Calculated properties

When LuNi5 in P6/mmm, hexagonal (+3% uniaxial strain along [0001]) is calculated with HSE06 (remark: doubtful: the run may have ended in a false, metastable or unconverged electronic or spin state), the magnetic moment is 0.36 μB per atom.